Calculated properties

With r²SCAN, we obtain for Ag2SiS3 in C2/c (remark: without LO-TO splitting) a highest Γ-point phonon frequency of 543 cm^-1.